HSE06 on r²SCAN+rVV10 geometries predicts that a freestanding (001)-oriented Hf$_{0.5}$Zr$_{0.5}$O$_2$ thin film 6 cation layers thick, cut from the ferroelectric orthorhombic Pca2_1 phase (polar direction c, Hf/Zr/Hf/Zr plane sequence, 1×2 slab cell, O²⁻ addition (positive face) and removal (negative face), 1 of each per 53 Å² cell) (remark: not checked against measurements) has an energy of the crystal that it was cut from relative to the bulk monoclinic (P21/c) phase of 67.1 meV per cation. LDA on r²SCAN+rVV10 geometries gives a free-standing (112) slab of tetragonal (P42/nmc) HfO$_2$ with 5 cation layers (symmetry-restricted bare slab, Miller indices for a 3.6 × 3.6 × 5.2 Å cell) (remark: not checked against measurements) an energy of the crystal that it was cut from relative to the bulk monoclinic (P21/c) phase of 114.6 meV per cation. r²SCAN+rVV10 predicts that a freestanding (111)-oriented ZrO$_2$ thin film 5 cation layers thick, cut from the ferroelectric orthorhombic Pca2_1 phase (polar axis along c, 1 H$_2$O adsorbed on each surface per 46 Å² cell) (remark: not checked against measurements) has an energy of the crystal that it was cut from relative to the bulk monoclinic (P21/c) phase of 34.8 meV per cation.